Within r²SCAN, AlIr3Y2 (R-3m) is found to have a lowest bulk plasmon energy of 14.29 eV and a spectral width of the hyperbolic regime of 0.00 eV.
La12Ir5Pt2 (C2/m) was studied in r²SCAN, where its electric field gradient (EFG) V_zz at platinum nuclei equals 8.02 ×10²¹ V/m² and its asymmetry parameter η of the Pt EFG tensor equals 0.92.